orthorhombic samarium vanadium oxide SmVO3 in Pnma by r2SCAN+U → shear modulus 86 GPa, Young's modulus 226 GPa
K2Se2O7 in C2/c by r2SCAN meta-GGA → shear modulus 13 GPa, Young's modulus 34 GPa
rhombohedral silver hafnium nitride AgHf4N3 in R-3m by r2SCAN meta-GGA → shear modulus 108 GPa, Young's modulus 275 GPa
tetragonal gadolinium iron germanide GdFe2Ge2 in I4/mmm by r2SCAN meta-GGA → shear modulus 61 GPa, Young's modulus 154 GPa